Calculated properties

- NbO(SeO3)F (P212121): r²SCAN+rVV10 average volume per atom 14.6 Å³ per atom
- Sc3Ge2 (P63mc): DFT-r2SCAN average volume per atom 20.0 Å³ per atom
- In4B (Cmmm): DFT-r2SCAN average volume per atom 22.6 Å³ per atom
- carbon subsulfide (C3S2) (Cmce): r²SCAN+rVV10 average volume per atom 20.5 Å³ per atom